fluorinated m-HfO<sub>2</sub>(-111) with 18.3 F/nm², ligand transfer F* + HCOOH → HCOO* + HF, which hands HCOO to a top Hf atom (originally bonded to 5 F and 3 O), periodic surface cell, 1.31 nm² in area by r2SCAN+rVV10 (remark: the saddle may be that of another motion; the starting site has a lower form; the surface is metastable, as it has a lower form) => O-Hf separation at the saddle point (bond formed in the reaction) 2.21 Å, H-F separation at the saddle point (bond formed in the reaction) 0.95 Å, H-O separation at the saddle point (bond broken in the reaction) 2.33 Å, F-Hf separation at the saddle point (bond broken in the reaction) 2.22 Å, lower limit of the imaginary vibrational frequency at the transition state 411 cm^-1